Simulation summary

Compound	Symmetry	Case	Functional	Remark	Formation energy [eV]
ScZnAlO4	R3m	neutral O vacancy (next to 1 Al and 3 Zn), under -3% of biaxial strain in the (0001) plane (on the ordered crystal's own axes), 28-atom cell, from the pure elements	WC	doubtful: it includes the strain energy of another functional's geometry	4.27